According to r2SCAN+rVV10, the reaction SiH3Cl(g) → SiH2Cl* + H* (dissociative adsorption) at two bonded surface atoms (bare Si and bare Si) on Si(110) with H termination away from the reaction site (1.25 nm² cell) has a Si–Si distance for the bond formed in the reaction, in the product of 2.36 Å and a formed H-Si bond length in the final state (FS) of 1.49 Å.